Simulation summary

According to vdW-DF-cx, ordered Mg0.25Cd0.75Se0.5Te0.25S0.25 [No. 6] (remark: doubtful: it includes the strain energy of another functional's geometry) has a mixing energy relative to MgCd3Se2Te2 and MgCd3Se2S2 in the Pm structure of 9.850 meV atom⁻¹.
According to LAK, Mg2Cd6Se4Te3S [Cm] (remark: doubtful: it includes the strain energy of another functional's geometry) has a mixing energy relative to MgCd3Se2Te2 and MgCd3Se2S2 in the Pm structure of 7.930 meV atom⁻¹.